TiWPt6 [P-6m2] | DFT (r2SCAN) | ρ 19.18 g/cm^3 | mean nearest-neighbour distance 2.727 Å | lattice parameter along the a axis 5.525 Å | c 4.593 Å | mean Ti-site bond distance (CN = 12) 2.775 Å
PdPbF₆ [R3̄m, No. 166] | DFT (r2SCAN) | cell volume per atom 13.4 A^3/atom
Ca₆HfS₈ [Fm3̄m, No. 225] | DFT (PBEsol) | static εr 12.2
HgInPTe [R3m, No. 160] | DFT (r2SCAN) | lowest q = 0 optical phonon frequency ν_opt (minus sign if imaginary) 27.08 1/cm